First-principles data

formula; symmetry; functional; remark; ΔE relative to Pm-3m [meV atom⁻¹]
niobium trialuminide (NbAl3); Pmm2, #25; LDA; doubtful: it includes the strain energy of another functional's geometry; 32.11
MgSc3O; Cmmm; vdW-DF3-opt2; doubtful: it includes the strain energy of another functional's geometry; 18.03